PtAg2In (I-4m2) by mBEEF -> atomic volume 17.2 Å³ per atom
Ti6Nb3NiPd2 (Cmmm) by WC -> DOS within ~0.4 eV of EF 1.060 states/eV per atom
Pb4SSe2Te (R3m) by optB88-vdW (remark: doubtful) -> hole effective mass (harmonic mean over directions) 0.134 mₑ
TaCo2Al3 (P4/mmm) by r2SCAN -> DOS within ~0.4 eV of EF 0.465 states/eV per atom, ω_max(Γ) of the simulation cell 408.6 cm⁻¹
MgCdSe2 (R3m), uniaxially strained by -1.2% along [0001] by SevenNet-0 (machine-learned potential) -> atomic volume 28.3 Å³ per atom
Cu2CdSiSe4 (Pmn21), +4.5% shear strain between [100] and [001] by PBEsol -> lowest Γ-point phonon frequency excluding acoustic modes (imaginary reported as negative) 38.27 cm⁻¹
CsCl-type RhIn (Pm-3m), -2% isotropic strain within the (001) plane by HSE03 -> lowest Γ-point phonon frequency excluding acoustic modes (imaginary reported as negative) 168.1 cm⁻¹
NiCu2Sn2 (P-6m2), keeping the PdCu2Sn2 lattice by HSE12s (remark: without LO-TO splitting) -> ω_max(Γ) 182 cm⁻¹
NiAgCu3 (Imm2) by EAM (force field) -> G_VRH 35.03 GPa, isotropic Young's modulus in the Voigt–Reuss–Hill (VRH) scheme 95.69 GPa, νH 0.366, longitudinal wave velocity of the polycrystalline aggregate 4.290 km s⁻¹, vt (polycrystal) 1.973 km s⁻¹, θD^el 280.2 K
Ti6MoWGe4 (C2/m) by HSE12s -> computed VBM–CBM gap 0.00 eV
AuAs (P-3m1) by r2SCAN -> computed VBM–CBM gap 0.00 eV
HfZr2Cu (P4/mmm), -0.8% isotropic strain within the (001) plane by r2SCAN -> a-axis lattice constant 3.146 Å, unit cell dimension c 8.021 Å, crystallographic density Dx 8.880 g/cm³, mean NN distance 2.926 Å, min. Cu–1NN distance 2.853 Å, longest Cu–neighbour distance in the first coordination sphere 3.146 Å
BaNiCl6 (R-3m) by r2SCAN -> crystallographic density Dx 3.456 g/cm³, mean NN distance 2.353 Å, a-axis lattice constant 9.317 Å, unit cell dimension c 7.835 Å, mean first-shell distance at the Cl site 2.234 Å
Cs2Cd3Zr2S8 (P-1) by r2SCAN -> atomic volume 29.9 Å³ per atom
Mg2SeTe (P3m1), -1.5% isotropic strain within the (0001) plane by HSE06 -> computed Eg (direct) 2.575 eV
SrAuF5 (P-1) by HSE06 (remark: doubtful) -> hole effective mass (harmonic mean over directions) 1.346 mₑ